barium nickel vanadate [R-3]
functional: HSE06 hybrid DFT
theoretical band gap: 4.05 eV

LiMnN [P4_2/mmc]
functional: r2SCAN meta-GGA
mean atomic volume: 9.9 A^3/atom